Relaxed structures from a DFT study of these cases:
- an N vacancy with added H near the interface of Si3N4 on Si(001)
- an N vacancy near the interface of Si3N4 on Si(001)

They can include metastable forms and reference structures, such as a clean host or a free molecule. Learned potentials proposed many of the starting structures, and made any amorphous part.

A periodic cell (H19N71Si163, charge +1, net moment 1 μB), relaxed in r2SCAN:
253
Lattice="11.5491 0 0 0 11.5491 0 0.5542 0.4135 28.1478" pbc="T T T"
N 6.856 3.527 0.021
N 11.395 5.031 0.085
Si 6.568 8.947 0.056
N 6.547 10.637 0.103
H 0.108 5.99 0.28
N 4.039 3.917 0.47
N 4.154 0.206 0.566
Si 9.702 0.459 0.788
Si 9.925 4.551 0.984
Si 9.722 8.468 0.978
Si 2.478 3.459 1.155
Si 5.644 3.791 1.219
Si 2.546 11.516 1.24
Si 2.812 7.726 1.323
Si 5.644 11.41 1.407
Si 5.208 7.828 1.545
Si 9.965 2.364 2.216
Si 2.124 5.666 2.343
Si 9.767 6.387 2.375
Si 5.883 5.804 2.509
Si 9.628 10.21 2.482
Si 5.991 1.911 2.578
Si 2.159 9.635 2.575
Si 2.264 1.801 2.708
Si 5.716 9.675 2.926
Si 8.033 2.161 3.724
Si 0.182 6.056 3.7
Si 0.197 2.145 3.788
Si 7.87 6.052 3.771
Si 0.096 9.886 3.767
Si 3.963 5.772 3.887
Si 7.822 9.85 3.952
Si 4.143 1.93 4.056
Si 3.838 9.735 4.216
Si 0.177 4.109 5.107
Si 7.924 4.08 5.114
Si 0.161 7.928 5.14
Si 0.16 0.224 5.196
Si 7.888 0.271 5.225
Si 7.847 7.889 5.24
Si 4.041 3.928 5.3
Si 3.944 7.702 5.316
Si 4 0.121 5.492
Si 9.822 4.062 6.513
Si 9.803 0.181 6.599
Si 2.057 4.034 6.562
Si 6.014 4.035 6.557
Si 2.015 7.849 6.612
Si 5.924 7.842 6.597
Si 9.803 7.862 6.55
Si 2.007 0.204 6.688
Si 6.006 0.189 6.682
Si 9.805 2.154 7.911
Si 9.805 5.953 7.931
Si 9.797 9.771 7.948
Si 2.032 2.156 7.984
Si 5.97 2.151 7.975
Si 2.047 5.935 7.959
Si 5.96 5.936 7.955
Si 2.058 9.77 7.975
Si 5.963 9.76 7.971
Si 4.002 2.16 9.291
Si 7.903 2.155 9.309
Si 11.677 2.155 9.344
Si 11.701 5.936 9.334
Si 4.003 5.962 9.285
Si 7.88 5.955 9.305
Si 7.875 9.745 9.335
Si 4.011 9.78 9.304
Si 11.705 9.749 9.35
Si 4.008 0.192 10.592
Si 7.882 0.19 10.595
Si 11.703 0.181 10.622
Si 3.994 4.074 10.678
Si 7.875 4.073 10.704
Si 11.703 4.064 10.737
Si 7.862 7.825 10.732
Si 11.713 7.821 10.743
Si 4.008 7.853 10.697
Si 2.091 0.214 11.949
Si 5.944 0.23 11.916
Si 5.916 4.09 12.036
Si 9.785 11.681 11.963
Si 2.1 4.086 12.085
Si 9.783 4.077 12.087
Si 2.107 7.837 12.113
Si 5.913 7.838 12.098
Si 9.78 7.791 12.103
Si 2.127 2.112 13.345
Si 5.881 2.132 13.307
Si 9.781 2.067 13.266
Si 9.782 9.766 13.347
Si 2.067 9.864 13.317
Si 5.98 9.882 13.276
Si 2.129 5.935 13.588
Si 5.881 5.918 13.55
Si 9.784 5.926 13.586
Si 7.839 2.016 14.549
Si 11.704 2.049 14.585
Si 4.042 10.025 14.555
Si 7.862 9.752 14.69
Si 11.699 9.793 14.697
Si 4.015 2.209 14.768
Si 7.8 5.849 14.927
Si 11.747 5.942 14.968
Si 4.021 5.924 15.09
Si 4.148 8.209 15.94
Si 7.85 11.721 15.965
Si 11.611 11.743 15.998
Si 4.024 0.296 16.092
Si 7.822 3.742 16.092
Si 11.666 3.821 16.087
Si 7.782 7.872 16.153
Si 11.845 7.993 16.224
Si 3.974 3.817 16.552
H 9.627 9.817 17.144
Si 1.986 0.271 17.315
Si 9.694 0.712 17.323
Si 9.753 3.175 17.293
Si 9.759 8.326 17.298
Si 2.387 8.666 17.344
Si 6.008 11.687 17.406
Si 5.911 8.512 17.462
Si 6.122 3.193 17.658
Si 1.776 3.383 17.693
N 6.038 10.113 18.196
N 2.169 10.275 18.188
N 1.609 1.676 18.436
N 6.229 1.53 18.484
N 2.782 7.46 18.548
N 5.662 7.341 18.726
H 6.371 6.613 18.768
N 9.734 3.998 18.895
N 1.278 4.583 18.923
H 11.589 7.303 18.911
H 6.762 10.083 18.923
N 6.557 4.287 18.982
N 3.96 5.088 19.429
Si 4.185 6.816 19.395
N 11.205 9.917 19.414
Si 9.99 11.178 19.439
Si 1.369 7.413 19.54
Si 9.883 8.718 19.605
Si 8.145 4.05 19.697
Si 11.273 4.284 19.74
Si 1.318 10.152 19.687
Si 0.79 1.453 19.985
H 2.77 0.349 20.129
N 8.835 10.087 20.146
Si 5.25 4.209 20.213
Si 2.407 4.963 20.248
Si 6.321 1.646 20.258
N 10.798 0.774 20.391
N 0.483 2.967 20.629
N 1.721 8.818 20.555
N 4.91 2.586 20.705
N 7.702 2.625 20.669
N 1.918 11.667 20.661
H 10.205 1.5 20.799
N 1.709 6.407 20.82
H 4.044 9.864 20.937
N 9.347 7.753 20.969
H 6.231 8.603 20.999
N 8.355 5.046 21.106
N 4.17 7.169 21.173
N 10.93 5.081 21.266
N 5.947 0.485 21.5
Si 2.608 7.754 21.541
H 6.53 5.624 21.571
Si 8.426 9.197 21.598
N 5.727 5.01 21.668
Si 9.578 6.147 21.682
N 6.711 9.149 21.712
N 3.035 4.49 21.809
N 4.082 10.126 21.92
Si 11.232 3.507 22.033
Si 8.256 3.579 22.012
Si 4.666 1.629 22.181
Si 4.296 5.731 22.218
N 9.769 2.761 22.347
Si 5.781 10.48 22.276
Si 2.974 11.392 22.357
H 11.601 8.799 22.537
Si 2.52 3.238 22.833
H 11.04 11.578 22.791
N 11.32 7.975 23.057
N 2.425 8.07 23.131
N 0.83 3.054 23.189
N 9.001 9.53 23.233
N 9.298 6.41 23.42
N 7.993 3.791 23.722
N 8.22 0.927 23.841
N 5.324 1.935 23.806
Si 9.833 8.072 23.847
N 2.187 10.843 23.827
N 10.925 11.508 23.802
Si 9.107 2.396 23.894
N 4.232 5.949 23.926
Si 1.11 7.427 23.939
N 6.086 10.759 23.986
N 1.359 5.788 24.111
Si 9.246 11.069 24.177
H 4.469 7.881 24.261
Si 6.566 0.839 24.416
N 3.07 3.544 24.398
Si 2.711 9.204 24.36
Si 8.402 5.315 24.489
H 0.61 5.283 24.584
N 4.332 8.772 24.732
Si 12.004 2.748 24.826
Si 2.835 5.23 24.772
Si 0.828 11.544 24.774
N 7.054 6.287 24.888
N 10.296 2.51 25.043
Si 5.51 5.621 25.027
Si 4.45 2.778 25.078
N 1.42 8.429 25.337
Si 5.588 9.736 25.301
N 1.315 1.489 25.516
N 10.112 8.389 25.566
N 5.244 4.115 25.784
N 8.82 10.828 25.848
N 11.957 4.079 25.896
N 9.126 4.869 26.013
N 11.914 10.712 26.138
N 6.57 0.993 26.157
Si 10.316 3.705 26.246
N 3.918 1.73 26.332
N 6.994 8.826 26.283
Si 11.675 9.036 26.273
Si 8.829 9.219 26.363
N 2.823 5.341 26.504
Si 6.784 7.062 26.452
N 4.741 10.575 26.493
N 5.213 6.492 26.579
Si 5.035 0.622 26.996
Si 2.304 1.718 26.954
H 4.06 10.02 26.995
Si 7.998 11.935 27.016
Si 4.454 5.042 27.081
Si 1.417 4.574 27.167
H 10.281 3.231 27.624
Si 8.593 5.07 27.686
N 7.816 6.577 27.688
Si 11.995 11.081 27.824
N 9.029 1.329 27.88
N 2.052 3.182 27.942
H 2.988 8.326 28.039
N 11.605 9.256 28.029
N 2.031 11.885 27.998
H 7.747 2.971 28.113
H 8.404 7.306 28.081
N 8.848 9.003 28.071

A periodic cell (H19N71Si163, charge +1, net moment 1 μB), relaxed in r2SCAN:
253
Lattice="11.5491 0 0 0 11.5491 0 0.5542 0.4135 28.1478" pbc="T T T"
N 6.857 3.53 0.021
N 11.395 5.029 0.081
Si 6.566 8.949 0.05
N 6.542 10.639 0.097
H 0.11 5.988 0.273
N 4.04 3.918 0.473
N 4.152 0.2 0.568
Si 9.702 0.46 0.78
Si 9.927 4.551 0.984
Si 9.72 8.469 0.974
Si 2.477 3.457 1.157
Si 5.646 3.792 1.22
Si 2.544 11.511 1.243
Si 2.815 7.724 1.325
Si 5.645 11.409 1.407
Si 5.211 7.828 1.545
Si 9.967 2.362 2.215
Si 2.127 5.664 2.345
Si 9.77 6.389 2.374
Si 5.887 5.805 2.51
Si 9.632 10.21 2.479
Si 5.994 1.91 2.578
Si 2.162 9.632 2.579
Si 2.266 1.798 2.71
Si 5.723 9.675 2.925
Si 8.036 2.16 3.725
Si 0.185 6.056 3.701
Si 0.199 2.143 3.789
Si 7.875 6.051 3.772
Si 0.098 9.885 3.768
Si 3.967 5.772 3.889
Si 7.828 9.85 3.952
Si 4.147 1.929 4.057
Si 3.844 9.735 4.217
Si 0.181 4.108 5.108
Si 7.929 4.079 5.115
Si 0.166 7.927 5.141
Si 0.164 0.223 5.197
Si 7.894 0.27 5.227
Si 7.854 7.888 5.241
Si 4.047 3.927 5.302
Si 3.951 7.701 5.318
Si 4.006 0.121 5.495
Si 9.827 4.061 6.516
Si 9.809 0.181 6.603
Si 2.062 4.033 6.562
Si 6.021 4.035 6.56
Si 2.021 7.849 6.612
Si 5.931 7.842 6.6
Si 9.809 7.862 6.553
Si 2.013 0.203 6.69
Si 6.013 0.188 6.686
Si 9.811 2.154 7.915
Si 9.812 5.952 7.935
Si 2.039 2.156 7.986
Si 5.977 2.151 7.98
Si 2.053 5.935 7.959
Si 5.968 5.936 7.959
Si 2.065 9.769 7.976
Si 5.97 9.759 7.976
Si 9.804 9.77 7.952
Si 4.008 2.161 9.294
Si 7.91 2.156 9.316
Si 11.685 2.155 9.348
Si 11.71 5.937 9.337
Si 4.008 5.962 9.285
Si 7.888 5.955 9.312
Si 7.883 9.744 9.34
Si 4.017 9.779 9.307
Si 11.714 9.749 9.352
Si 4.015 0.192 10.595
Si 7.891 0.19 10.601
Si 11.712 0.18 10.624
Si 4 4.076 10.681
Si 7.883 4.074 10.713
Si 11.713 4.066 10.741
Si 7.873 7.825 10.74
Si 11.723 7.821 10.747
Si 4.014 7.852 10.7
Si 5.95 0.229 11.919
Si 2.099 0.214 11.954
Si 5.919 4.094 12.041
Si 9.796 11.679 11.966
Si 2.11 4.088 12.093
Si 9.796 4.079 12.093
Si 2.116 7.838 12.12
Si 5.92 7.837 12.099
Si 9.795 7.794 12.113
Si 5.885 2.134 13.307
Si 9.802 2.065 13.267
Si 2.075 9.865 13.325
Si 5.984 9.878 13.277
Si 2.136 2.113 13.35
Si 9.799 9.771 13.359
Si 2.135 5.936 13.598
Si 5.886 5.921 13.559
Si 9.8 5.926 13.596
Si 7.851 2.016 14.532
Si 11.719 2.043 14.597
Si 4.05 10.026 14.562
Si 7.868 9.745 14.685
Si 11.716 9.801 14.716
Si 4.023 2.202 14.775
Si 7.81 5.852 14.927
Si 11.76 5.943 14.99
Si 4.025 5.938 15.103
Si 7.861 11.723 15.941
Si 4.13 8.226 15.965
Si 11.654 11.749 16.028
Si 4.027 0.291 16.107
Si 7.853 3.739 16.078
Si 11.681 3.811 16.105
Si 7.788 7.872 16.158
Si 11.854 8.001 16.243
Si 3.976 3.818 16.549
H 9.626 9.814 17.145
Si 9.698 0.685 17.302
Si 9.765 3.147 17.3
Si 9.764 8.325 17.309
Si 2.019 0.275 17.388
Si 2.375 8.709 17.386
Si 6.026 11.686 17.387
Si 5.916 8.524 17.458
Si 6.145 3.199 17.626
Si 1.787 3.357 17.719
N 6.075 10.123 18.188
N 2.161 10.288 18.254
N 6.237 1.53 18.484
N 1.678 1.681 18.498
N 2.774 7.48 18.565
N 5.657 7.37 18.736
H 6.397 6.682 18.832
N 9.741 3.96 18.914
N 6.591 4.314 18.946
N 1.284 4.574 18.93
H 11.586 7.297 18.933
H 6.831 10.09 18.884
N 3.958 5.111 19.408
Si 4.176 6.847 19.396
Si 9.984 11.167 19.415
N 11.205 9.918 19.453
Si 1.362 7.434 19.565
Si 9.893 8.722 19.615
Si 8.159 4.058 19.7
Si 11.29 4.254 19.755
Si 1.322 10.209 19.791
H 4.093 2.257 19.974
Si 0.835 1.399 20.063
Si 5.287 4.293 20.135
N 8.816 10.084 20.132
Si 6.339 1.613 20.245
Si 2.401 4.976 20.248
N 10.742 0.849 20.279
H 10.136 1.621 20.535
N 4.844 2.602 20.581
N 1.709 8.813 20.583
N 7.632 2.656 20.697
N 0.509 2.951 20.65
N 1.72 6.413 20.831
H 4.073 9.986 20.838
N 1.744 11.614 20.817
N 9.34 7.753 20.974
H 6.225 8.648 20.962
N 8.353 5.049 21.111
N 4.184 7.151 21.18
N 10.933 5.068 21.269
N 5.862 0.517 21.493
Si 2.629 7.769 21.55
H 6.555 5.535 21.618
Si 8.413 9.206 21.59
N 5.717 4.959 21.652
Si 9.59 6.149 21.686
N 6.692 9.18 21.696
N 3.036 4.472 21.795
N 4.04 10.123 21.851
Si 11.238 3.488 22.04
Si 8.252 3.59 22.03
Si 4.293 5.71 22.212
Si 2.827 11.338 22.211
Si 4.55 1.58 22.253
N 9.757 2.771 22.348
Si 5.727 10.479 22.27
H 11.608 8.781 22.515
Si 2.53 3.227 22.835
H 11.043 11.573 22.781
N 11.324 7.971 23.055
N 2.439 8.055 23.144
N 0.841 3.031 23.193
N 8.992 9.528 23.228
N 9.301 6.407 23.421
N 7.981 3.792 23.734
N 8.209 0.926 23.83
N 5.303 1.93 23.808
Si 9.835 8.074 23.84
N 2.176 10.827 23.797
N 10.918 11.514 23.792
Si 9.103 2.393 23.894
N 4.241 5.93 23.919
Si 1.114 7.423 23.939
N 6.064 10.763 23.972
N 1.361 5.78 24.106
Si 9.245 11.069 24.167
H 4.465 7.878 24.258
Si 6.56 0.835 24.412
N 3.069 3.541 24.401
Si 2.706 9.213 24.355
Si 8.406 5.318 24.495
H 0.612 5.274 24.576
N 4.332 8.773 24.719
Si 12.006 2.733 24.829
Si 2.835 5.226 24.771
Si 0.834 11.53 24.754
N 7.054 6.287 24.888
N 10.293 2.508 25.041
Si 5.513 5.616 25.03
Si 4.443 2.778 25.093
N 1.42 8.422 25.338
Si 5.582 9.736 25.294
N 1.317 1.475 25.515
N 10.109 8.39 25.559
N 5.247 4.112 25.79
N 8.816 10.831 25.84
N 11.96 4.069 25.895
N 9.131 4.871 26.016
N 11.915 10.707 26.127
N 6.564 0.99 26.15
Si 10.318 3.704 26.245
N 3.916 1.727 26.34
N 6.992 8.829 26.277
Si 11.674 9.033 26.267
Si 8.829 9.222 26.357
N 2.824 5.338 26.503
Si 6.783 7.064 26.45
N 4.737 10.571 26.49
N 5.212 6.492 26.576
Si 5.032 0.616 26.998
Si 2.299 1.71 26.956
H 4.056 10.015 26.991
Si 7.996 11.936 27.01
Si 4.454 5.042 27.084
Si 1.418 4.569 27.165
H 10.283 3.232 27.624
Si 8.595 5.072 27.688
N 7.816 6.58 27.685
Si 11.993 11.078 27.814
N 9.024 1.331 27.876
N 2.052 3.177 27.943
H 2.99 8.324 28.041
N 11.601 9.256 28.023
N 2.029 11.878 28
H 7.747 2.974 28.112
H 8.404 7.31 28.076
N 8.847 9.007 28.065

A periodic cell (H19N71Si163, charge +1, net moment 1 μB), relaxed in r2SCAN:
253
Lattice="11.5491 0 0 0 11.5491 0 0.5542 0.4135 28.1478" pbc="T T T"
N 6.845 3.544 0.022
Si 6.556 8.959 0.039
N 11.384 5.036 0.082
N 6.523 10.65 0.072
H 0.126 5.982 0.295
N 4.033 3.903 0.465
N 4.144 0.206 0.551
Si 9.688 0.476 0.778
Si 9.909 4.576 0.993
Si 9.715 8.489 0.961
Si 2.472 3.466 1.169
Si 5.638 3.799 1.227
Si 2.543 11.514 1.245
Si 2.812 7.731 1.323
Si 5.64 11.421 1.393
Si 5.207 7.839 1.541
Si 9.954 2.377 2.216
Si 2.126 5.676 2.352
Si 9.77 6.413 2.376
Si 5.881 5.816 2.51
Si 9.63 10.223 2.474
Si 5.987 1.915 2.579
Si 2.159 9.637 2.581
Si 2.261 1.801 2.714
Si 5.72 9.688 2.917
Si 8.029 2.166 3.728
Si 0.182 6.064 3.705
Si 0.191 2.15 3.789
Si 7.871 6.061 3.771
Si 0.095 9.893 3.768
Si 3.967 5.779 3.895
Si 7.825 9.859 3.948
Si 4.143 1.933 4.061
Si 3.845 9.742 4.216
Si 0.178 4.113 5.11
Si 7.926 4.087 5.116
Si 0.164 7.935 5.145
Si 0.16 0.229 5.2
Si 7.891 0.275 5.23
Si 7.851 7.897 5.241
Si 4.045 3.932 5.305
Si 3.95 7.71 5.321
Si 4.004 0.125 5.498
Si 9.825 4.065 6.519
Si 9.806 0.184 6.606
Si 2.06 4.037 6.565
Si 6.019 4.039 6.563
Si 5.931 7.847 6.603
Si 2.02 7.856 6.617
Si 9.806 7.867 6.556
Si 2.011 0.208 6.692
Si 6.011 0.192 6.689
Si 9.81 2.158 7.919
Si 9.811 5.956 7.938
Si 2.038 2.16 7.99
Si 5.978 2.155 7.983
Si 2.053 5.939 7.962
Si 5.968 5.94 7.963
Si 2.065 9.774 7.982
Si 5.97 9.763 7.981
Si 9.803 9.774 7.957
Si 4.009 2.163 9.298
Si 7.91 2.157 9.321
Si 11.71 5.938 9.341
Si 4.009 5.964 9.29
Si 7.888 5.956 9.317
Si 7.883 9.746 9.346
Si 4.018 9.782 9.312
Si 11.685 2.157 9.352
Si 11.713 9.751 9.358
Si 4.018 0.194 10.6
Si 7.892 0.191 10.607
Si 11.713 0.182 10.631
Si 4.002 4.077 10.686
Si 7.884 4.074 10.719
Si 11.715 4.066 10.746
Si 7.873 7.826 10.746
Si 4.016 7.853 10.705
Si 11.725 7.822 10.752
Si 5.952 0.23 11.928
Si 2.102 0.213 11.959
Si 5.921 4.092 12.049
Si 9.797 11.679 11.974
Si 2.112 4.086 12.098
Si 9.798 4.077 12.1
Si 2.118 7.837 12.125
Si 5.92 7.836 12.107
Si 9.796 7.79 12.117
Si 5.888 2.132 13.319
Si 9.802 2.064 13.278
Si 2.08 9.863 13.33
Si 5.985 9.878 13.285
Si 2.141 2.11 13.356
Si 9.802 9.766 13.363
Si 2.141 5.935 13.604
Si 5.888 5.919 13.567
Si 9.803 5.924 13.602
Si 7.853 2.017 14.548
Si 11.724 2.037 14.602
Si 4.052 10.025 14.574
Si 7.872 9.745 14.69
Si 11.719 9.795 14.717
Si 4.025 2.197 14.786
Si 7.815 5.847 14.935
Si 11.766 5.937 14.993
Si 4.028 5.927 15.114
Si 4.142 8.219 15.971
Si 7.861 11.717 15.952
Si 11.656 11.74 16.031
Si 4.028 0.288 16.123
Si 7.85 3.74 16.097
Si 11.694 3.807 16.107
Si 7.796 7.87 16.161
Si 11.866 7.995 16.245
Si 3.984 3.806 16.567
H 9.643 9.814 17.14
Si 9.704 0.688 17.305
Si 9.778 3.149 17.3
Si 9.774 8.324 17.306
Si 2.014 0.266 17.398
Si 2.391 8.698 17.396
Si 6.029 11.682 17.404
Si 5.926 8.513 17.47
Si 6.146 3.187 17.651
Si 1.794 3.335 17.727
N 6.074 10.112 18.2
N 2.166 10.275 18.262
N 6.265 1.529 18.477
N 1.638 1.67 18.493
N 2.79 7.46 18.57
N 5.674 7.342 18.738
H 6.385 6.616 18.782
N 9.768 3.959 18.915
N 1.294 4.551 18.94
H 11.596 7.281 18.927
H 6.818 10.083 18.908
N 6.585 4.283 18.979
N 3.981 5.083 19.439
Si 4.196 6.815 19.401
Si 9.989 11.181 19.426
N 11.208 9.929 19.463
Si 1.372 7.412 19.56
Si 9.901 8.731 19.609
Si 8.171 4.039 19.696
Si 11.305 4.249 19.766
Si 1.327 10.202 19.799
Si 0.844 1.4 20.076
N 8.819 10.088 20.13
Si 6.344 1.639 20.246
Si 5.279 4.202 20.202
Si 2.423 4.953 20.244
N 10.744 0.863 20.299
H 10.127 1.638 20.52
N 1.701 8.795 20.581
N 4.938 2.586 20.695
N 7.719 2.623 20.679
N 0.535 2.953 20.701
N 1.733 6.392 20.829
H 4.077 9.977 20.831
N 1.744 11.607 20.821
N 9.357 7.759 20.971
H 6.239 8.583 20.981
N 8.362 5.053 21.098
N 4.189 7.153 21.188
N 10.939 5.076 21.273
N 5.955 0.462 21.471
Si 2.629 7.757 21.542
H 6.521 5.643 21.56
Si 8.42 9.203 21.578
N 5.744 4.997 21.672
Si 9.586 6.151 21.673
N 6.704 9.13 21.704
N 3.041 4.471 21.819
N 4.053 10.125 21.842
Si 8.239 3.601 22.017
Si 4.656 1.581 22.116
Si 11.223 3.514 22.061
Si 4.299 5.707 22.202
Si 5.751 10.458 22.239
Si 2.873 11.386 22.182
N 9.754 2.808 22.396
H 11.608 8.751 22.464
Si 2.46 3.164 22.716
H 11.05 11.624 22.767
N 2.444 8.047 23.141
N 11.326 7.975 23.053
N 9.006 9.544 23.217
N 0.797 3.088 23.259
N 9.291 6.418 23.415
N 7.945 3.807 23.733
N 8.21 0.922 23.812
N 5.336 1.914 23.758
Si 9.834 8.085 23.827
N 2.212 10.855 23.785
N 10.937 11.552 23.781
Si 9.052 2.41 23.904
N 4.214 5.869 23.92
Si 1.112 7.438 23.939
N 6.073 10.74 23.954
N 1.335 5.787 24.131
H 4.485 7.904 24.193
Si 9.258 11.081 24.152
Si 2.717 9.227 24.331
Si 6.564 0.807 24.371
N 3.078 3.469 24.368
Si 8.385 5.337 24.48
H 0.58 5.285 24.596
N 4.335 8.76 24.712
Si 0.866 11.542 24.722
Si 2.812 5.243 24.763
Si 11.869 2.712 24.85
H 2.435 2.832 24.87
N 7.033 6.311 24.875
Si 5.509 5.613 25.02
N 10.197 2.487 25.108
Si 4.568 2.733 25.073
N 1.424 8.45 25.327
Si 5.582 9.735 25.276
N 1.338 1.53 25.49
N 10.112 8.409 25.548
N 5.27 4.101 25.773
N 8.818 10.842 25.828
N 11.908 4.049 25.919
N 9.099 4.903 26.016
N 6.551 0.993 26.12
N 11.929 10.748 26.109
Si 11.674 9.068 26.245
N 3.915 1.737 26.315
Si 10.257 3.722 26.281
N 6.981 8.837 26.271
Si 8.826 9.233 26.345
Si 6.757 7.076 26.443
N 2.815 5.272 26.481
N 4.72 10.57 26.464
N 5.191 6.473 26.567
Si 7.987 0.397 26.992
Si 5.028 0.606 26.982
Si 2.303 1.715 26.981
H 4.05 10.008 26.974
Si 4.454 5.014 27.074
Si 1.387 4.553 27.174
H 10.212 3.257 27.66
Si 8.571 5.102 27.695
N 7.781 6.601 27.689
Si 11.981 11.098 27.803
N 9.005 1.338 27.876
N 2.04 3.173 27.955
H 2.98 8.329 28.04
N 11.588 9.289 28.001
N 2.027 11.881 27.997
H 7.742 2.99 28.111
H 8.377 7.333 28.065
N 8.838 9.019 28.055
